r²SCAN gives a Ga atom (bonded to 4 O; 3.70 Å from the defect) at interstitial H (charge +1; as a hydroxyl; nearest metals Zn at 2.4 Å, Zn at 2.4 Å, Zn at 2.4 Å, Ga at 2.4 Å and In at 2.7 Å) in low-density a-InGaZnO₄ model with ρ = 5.53 g·cm⁻³ (remark: not checked against measurements; a learned potential made the glass; without the cell's charged background, about 0.2 eV higher per unit of positive charge; with the core hole its sign may differ) an initial-state contribution to the Ga 1s binding energy shift from the average over Ga atoms in the defect-free film of 0.21 eV and a ΔEB(Ga 1s, initial state) with respect to the same site in the defect-free cell of -0.01 eV.
ωB97M-V//r2SCAN+rVV10 predicts that the reaction [C2H3O2]* + Ru(dmpd)2 → dmpd* + [C2H3O2]Ru(dmpd) (Ru(dmpd)2 = bis(2,4-dimethylpentadienyl)ruthenium) at a full inhibitor layer of acetic acid (bound by AcOH + OH* → C2H3O2* + H2O; 0.7 per nm²) on methylated a-SiO₂ slab modeling SiOCH, bearing 2.8 Si-CH₃ groups and 1.4 OH groups per nm² (simulation cell cross-section 1.45 nm²) (remark: not checked against measurements; a higher saddle may lie on the way; a spectator ligand has slipped on or left its metal; from a constrained structure, not a true saddle; one patch of a glass that a learned potential made; the slab may have a lower form) has an ETS relative to the separated reactants of 3.18 eV and a reaction barrier from the adsorbed state of 3.89 eV.